{"formula": "interstitial O at the (10-11) twin boundary in WC-type TaN", "case": "most stable site, one solute atom per 0.90 nm²", "xc": "DFT (r2SCAN)", "shortest O-Ta distance from the solute [angstrom]": 2.01, "shortest O-N distance from the solute [angstrom]": 2.38, "Q_Bader(O solute) [e]": -1.30, "V_Vor(O solute) [Å^3]": 9.3}
{"formula": "OH-covered bixbyite In2O3(111), bridging OH site density 3.4 per nm²", "case": "reaction O-Ga(NMe2)2* + H2O → O-Ga(NMe2)(OH)* + HNMe2 (co-reactant's ligand exchange; following O-H* + Ga(NMe2)3 → O-Ga(NMe2)2* + HNMe2; the grafted Ga is bonded to two O of the surface), 1.78 nm² cell", "xc": "HSE06-D3(BJ)//r2SCAN+rVV10", "remark": "not checked against measurements", "reactant adsorption energy (negative if bound) [eV]": -1.17, "overall reaction energy, from separated reactants to separated products [eV]": -0.07, "reaction energy for the lowest-energy site found, between separated reactants and separated products [eV]": -0.13, "reaction energy from separated reactants to adsorbed products, before desorption [eV]": -0.94, "E_des (product) [eV]": 0.87}
{"formula": "F at an O vacancy near the interface of SiO2 with relaxed Si0.5Ge0.5(001)", "case": "0.0 Å into the amorphous SiO2 from interface 1", "xc": "hybrid DFT (HSE06)", "remark": "one site in one model; not checked against measurements", "passivation reaction energy relative to F2 molecules, with the Fermi level at Si0.5Ge0.5 midgap (negative if exothermic) [eV]": -2.93, "passivation reaction energy (negative if exothermic) from HF, releasing 1/2 H2, Fermi level at mid-gap of Si0.5Ge0.5 [eV]": -0.02}
{"formula": "In-Ga-Zn oxide (amorphous, 2:1:3 metal atomic ratio)", "case": "Ga atom (neighbours O at 1.84, 1.87 and 1.88 Å; H at 1.55 Å; nearest metal Zn at 3.04 Å; 1.55 Å from the defect) at interstitial H (charge -1; as H on metal; nearest metals Ga at 1.6 Å, Zn at 1.9 Å, Zn at 3.1 Å, In at 3.2 Å and In at 3.3 Å)", "xc": "HSE06 ΔSCF on r2SCAN geometries", "remark": "not checked against measurements; a learned potential made the glass; usually not the lowest form at this charge; includes a lasting rearrangement of the glass; without the cell's charged background, about 0.2 eV higher per unit of positive charge", "Ga 2p chemical shift in binding energy, referenced to the average of all Ga sites in the defect-free film [eV]": -0.26}
{"formula": "α-quartz SiO2", "sg": "P3221", "case": "As on Si's site next to Hf on Si's site, charge 0, spin 1/2, about C1 symmetry, nucleus: O with 1 Si at 1.62 Å and 1 As at 1.79 Å, 1.79 Å from the atom with the most spin", "xc": "DD-PBE0 on HSE06 geometries", "remark": "this charge is never the stable one", "¹⁷O hyperfine coupling (Axx + Ayy + Azz)/3 [MHz]": -145, "anisotropic ¹⁷O hyperfine coupling constant b (A∥ = a + 2b) [MHz]": -31.8, "¹⁷O NQCC [MHz]": -6.72, "Voronoi spin population of the atom [electrons]": 0.185}
{"formula": "nonpolar orthorhombic Pbcn HfO2 co-doped with 12.5% Gd on the cation sublattice and 6.25% F on the anion sublattice", "case": "stress-free, one quasi-random Hf28Gd4O60F4 cell", "xc": "DFT-PBEsol", "remark": "not checked against measurements", "energy relative to the polar o-phase (Pca2_1) [meV per formula unit]": 61.0}
{"formula": "hydroxylated monoclinic HfO2(-111), with 2.3 terminal OH and 2.3 bridging OH per nm²", "case": "I atom (bonded to Si; one of 2 alike) of intact adsorbed SiI4, coverage 0.76 per nm²", "xc": "PBEsol ΔSCF on r2SCAN+rVV10 geometries", "remark": "its lab check passed, but had no case like this; partly dissociated, with a bond stretched by over 18%; at best metastable, as a reacted form is lower", "I 3d5/2 binding energy (referenced to the vacuum level of the adsorbate-free surface, calibrated to one measured line) [eV]": 624.89}
{"formula": "Si2H6_ads + I_ads → SiH3SiH2_ads + HI_ads on mixed Mo/Si-terminated tetragonal MoSi2(110)", "xc": "RPBE//rev-vdW-DF2", "remark": "not checked against measurements; an adsorbate has partly split", "ΔrE for separately adsorbed species [eV]": 0.95}
{"formula": "Si-I", "case": "substitutional Au adjacent to interstitial Cr, charge -1, spin 2, about Cs symmetry, nucleus: Si with 4 Si at 2.32 to 2.36 Å, 4.83 Å from the atom with the most spin", "xc": "DD-PBE0 on HSE06 geometries", "remark": "sensitive to the k-mesh; the isotropic part lacks core polarization", "²⁹Si isotropic hyperfine coupling constant [MHz]": -16.4, "²⁹Si anisotropic hyperfine parameter b (with A∥ = a + 2b) [MHz]": -0.89}
{"formula": "surface step AlH(CH3)2(ads) → AlH(CH3)(ads) + CH3(ads) on Al/Sc-terminated Al3Sc(111) with a preadsorbed N(CH3)2 coverage of 4.3 nm⁻²", "case": "1.16 nm² cell", "xc": "harmonic transition-state theory on RPBE//rev-vdW-DF2", "remark": "the layer rearranges into a higher form than its reference, and a lower one may exist; the barrier may be far too high, as the path may not begin at the reactant's lowest pose; the surface itself rearranges", "log10 kb (s⁻¹ per site, unit coverages) at 300 °C": -4.6}
{"formula": "a-InZnO (In:Zn = 1:2)", "case": "In atom (bonded to 5 O; to 6 O without the defect; 3.16 Å from the defect) at interstitial H (charge -1; as a hydroxyl; nearest metals Zn at 2.5 Å, Zn at 2.6 Å, Zn at 2.7 Å, Zn at 2.8 Å and Zn at 2.9 Å)", "xc": "DFT (r2SCAN)", "remark": "such values missed their lab check, which had only other elements; a learned potential made the glass; it may ionize in a larger cell; metals trap two of the electrons, and in HSE06 such forms are almost never as stable as charge +1; includes a lasting rearrangement of the glass", "quadrupole coupling constant C_Q of ¹¹⁵In [MHz]": -201, "asymmetry parameter of the nuclear quadrupole interaction": 0.44}
{"formula": "reaction Ru(EtCp)2* → Ru(EtCp)* + (EtCp)* on Ru(10-15) precovered with 5.9 NH per nm²", "case": "1.69 nm² cell", "xc": "rev-vdW-DF2", "remark": "this method missed its lab check on clean surfaces' barriers; the barrier may be too high, as the path starts above the reactants' lowest state; the layer rearranges into a higher form than its reference, and a lower one may exist; the search may have missed a lower arrangement of the layer", "transition-state energy relative to the gas-phase reactant [eV]": -0.74, "change in transition-state energy from the clean surface, with both energies relative to the gas [eV]": 2.28}
{"formula": "HfSiO4", "sg": "I4_1/amd, tetragonal", "case": "substitutional vanadium on the Hf site, net spin 0 μB at charge +1 and 1 μB at charge 0", "xc": "hybrid DFT (HSE06)", "remark": "such values missed their lab check", "E_rel (q = +1, from the q = 0 geometry) [eV]": 0.81, "mean number of phonons emitted (Huang–Rhys factor) on relaxing in charge state +1 from the charge 0 geometry": 16, "effective vibrational quantum ħΩ at charge +1 along the generalized coordinate Q between charge states +1 and 0 [meV]": 39, "E_rel (q = 0, from the q = +1 geometry) [eV]": 0.87, "mean number of phonons emitted (Huang–Rhys factor) on relaxing in charge state 0 from the charge +1 geometry": 17, "effective vibrational quantum ħΩ at charge 0 along the generalized coordinate Q between charge states +1 and 0 [meV]": 40}
{"formula": "HfZrO4", "sg": "Pc", "case": "La on Hf's site next to a vacancy of O, polar orthorhombic phase, Hf and Zr in alternate (001) planes, charge +2, spin 1/2, on the O site with 2 Hf and 1 Zr at a mean 2.11 Å, about C1 symmetry, nucleus: O with 2 Hf at 2.05 to 2.12 Å and 1 Zr at 2.16 Å, 2.68 Å from the atom with the most spin", "xc": "hybrid DFT (HSE06)", "remark": "the defect's images may have set the spin's place", "¹⁷O hyperfine coupling (Axx + Ayy + Azz)/3 [MHz]": -6.67, "anisotropic ¹⁷O hyperfine coupling constant b (A∥ = a + 2b) [MHz]": -7.24, "¹⁷O NQCC [MHz]": 0.96, "nuclear quadrupole coupling asymmetry η": 0.67, "Voronoi spin population of the atom [electrons]": 0.040, "s-projected spin magnetization within the atom's PAW sphere [electrons]": 0.001}
{"formula": "Co(0001) at a terrace loading of 4.8 Cl/nm²", "case": "etch step *CoCl + *Cl → CoCl2(g) (the Co is an adatom, and takes Cl from the terrace), 0.84 nm² cell", "xc": "r2SCAN+rVV10", "remark": "not checked against measurements; the open-shell product is less sure", "energy of reaction with the products at infinite separation [eV]": 2.83, "reaction energy of the product desorption step [eV]": 2.80, "energy to desorb the gaseous product from its lowest-energy adsorbed form found [eV]": 3.01}
{"formula": "monoclinic P21/c ZrO2 with 6.25% cation-site Tb doping and 1.56% of O sites vacant for charge compensation", "case": "stress-free, one quasi-random Zr30Tb2O63 cell", "xc": "HSE06 on r2SCAN+rVV10 geometries", "remark": "not checked against measurements; 4f levels left out", "HOMO offset relative to the polar orthorhombic Pca2_1 phase, with levels aligned at the anions [eV]": 0.01, "conduction band minimum relative to that of the polar Pca21 phase (aligned at the anions) [eV]": 0.14}